First-principles data

| compound | method | remark | computed E_g (insulator) [eV] |
|---|---|---|---|
| a-Hf0.8Ba0.2O1.1N0.47/GaN gate stack | dielectric-dependent PBE0 | a learned potential made the glass | 4.42 |
| a-Al0.5Si0.5O0.39N0.91/GaN gate stack | dielectric-dependent PBE0 | a learned potential made the glass | 4.91 |
| a-Al0.6Si0.4N1.13/GaN gate stack | dielectric-dependent PBE0 | a learned potential made the glass | 4.25 |
| a-AlN/4H-SiC gate stack | dielectric-dependent PBE0 | a learned potential made the glass | 3.64 |